Crystal	Symmetry	Case	Method	Electronic DOS in a window of about ±0.4 eV centered on the Fermi energy [states/eV per atom]
Ti5Mo3N4	Pmm2	neutral Ti interstitial, 24-atom cell	HSE06	0.420
Zr2Nb2CN	P4mm, No. 99	-	rev-vdW-DF2	0.741
YPd4Al3	R-3m, No. 166	-	PBEsol	0.416
Ca2CuO3	Immm, No. 71	-	HSE06	0.088